Q: What does rev-vdW-DF2 give for the point defect Cl_O (site 1 of 6) in tungsten molybdenum oxide WMoO6 (space group Pm) (1-in-24 replacement) (remark: doubtful)?
A: The net spin moment of the cell is 0.111 μB and the largest spin moment on one atom is 0.030 μB.

Task: estimate the DFT (PBEsol) result for the point defect Ge_Bi in beta-Bi2Ti4O11 (1-in-6 replacement) (remark: doubtful: the cell isn't fully relaxed).
Answer: net spin moment of the cell 1 μB and largest spin moment on one atom 0.159 μB

Task: estimate the OFR2 result for the point defect In_Si in Sr3Fe3Si2NbO14 (space group P321) (1-in-6 replacement) (remark: not the ground state).
Answer: net spin moment of the cell 44 μB and largest spin moment on one atom 3.894 μB

Q: What does DFT (PBEsol) give for the point defect O_Cl (2-fold site) in magnesium thallium chloride MgTl2Cl4 (space group C2/m) (O doping level: 12.5%)?
A: The net spin moment of the cell is 1 μB and the largest spin moment on one atom is 0.619 μB.

Q: What does DFT (LDA) give for Zn substituting for Ga in GaAl2BN4 (space group I-4) (1 in 5) (remark: doubtful: the moment doesn't fit the electron count, so bands are partly filled on this k-mesh)?
A: The net spin moment of the cell is 0.749 μB and the largest spin moment on one atom is 0.077 μB.

Q: What does DFT (LDA) give for the point defect Mg_Cu in yttrium copper selenide YCu3Se3 (space group R-3) (1-in-12 replacement) (remark: doubtful)?
A: The net spin moment of the cell is 0.000 μB and the largest spin moment on one atom is 0.000 μB.

Q: What does DFT (PBEsol) give for the point defect V_Lu^{×} in lutetium bismuth oxide LuBiO4 (space group C2/c) (periodic cell with 24 atoms) (remark: doubtful: the cell isn't fully relaxed)?
A: The net spin moment of the cell is 3 μB and the largest spin moment on one atom is 0.626 μB.

Q: What does DFT (PBEsol) give for the point defect As_S (site 2 of 2) in scandium indium sulfide Sc3InS6 (space group R3) (As doping level: 16.7%) (remark: doubtful: the moment doesn't fit the electron count, so bands are partly filled on this k-mesh)?
A: The net spin moment of the cell is 0.776 μB and the largest spin moment on one atom is 0.308 μB.

Task: estimate the DFT (PBEsol) result for the point defect B_i^{×} in RbMgBO3 (space group P2_13) (periodic cell with 24 atoms).
Answer: net spin moment of the cell 1 μB, largest spin moment on one atom 0.122 μB and median energy of the optical transitions 10.43 eV

Q: What does DFT (r2SCAN) give for Sb substituting for Te (next to 1 Ag and 2 In) in AgIn4AlTe8 (space group P-42m) (1 in 16) (remark: doubtful)?
A: The net spin moment of the cell is 0.252 μB and the largest spin moment on one atom is 0.089 μB.

Task: estimate the hybrid DFT (HSE06) result for a neutral V vacancy in BaV2F6 (space group P-31m) (27-atom cell) (remark: not the ground state).
Answer: net spin moment of the cell 13 μB and largest spin moment on one atom 2.401 μB

Q: What does SOGGA11 give for the point defect V_Ge^{×} (site 3 of 7) in Sn7Ge7Si2 (space group P3m1) (periodic cell with 48 atoms)?
A: The net spin moment of the cell is 0.000 μB and the largest spin moment on one atom is 0.000 μB.

Q: What does vdW-DF2 give for the point defect V_Al^{×} in intermetallic NpAl3 (space group Pm-3m) (periodic cell with 32 atoms) (remark: doubtful)?
A: The net spin moment of the cell is 0.004 μB and the largest spin moment on one atom is 3.732 μB.

Task: estimate the DFT (PBEsol) result for Ge substituting for Sb in La3SbO3 (space group P-1) (1 in 4) (remark: doubtful).
Answer: net spin moment of the cell 0.331 μB and largest spin moment on one atom 0.104 μB

Q: What does revPBE0 give for the point defect Ti_In in cubic InP (space group F-43m) (1-in-16 replacement)?
A: The net spin moment of the cell is 0.999 μB and the largest spin moment on one atom is 0.826 μB.

Q: What does DFT (r2SCAN) give for the point defect V_Si^{×} (site 7 of 10) in SnSi10C (space group Pm) (periodic cell with 48 atoms) (remark: doubtful)?
A: The net spin moment of the cell is 0.000 μB and the largest spin moment on one atom is 0.000 μB.